DFT results

Formula, Theory, Remark, Result
the reaction CH2C(C)C* → CH2CC* + C* on Ru(0001), harmonic transition-state theory on RPBE//rev-vdW-DF2, -, "log10 of the forward rate constant in s⁻¹ (200 °C) 10.6; log10 of the forward rate constant in s⁻¹ (300 °C) 11.1; log10 of the forward rate constant in s⁻¹ (400 °C) 11.5; log10 of the backward rate constant in s⁻¹ (300 °C, per site at unit coverages) 4.0"
dissociation of adsorbed AlHI into adsorbed AlI and H on Mo(110), harmonic transition-state theory on rev-vdW-DF2, this method missed its lab check on barriers; an adsorbate has partly split, log10 of the forward rate constant in s⁻¹ (200 °C) 12.9; log10 of the forward rate constant in s⁻¹ (300 °C) 12.9; log10 of the forward rate constant in s⁻¹ (400 °C) 12.9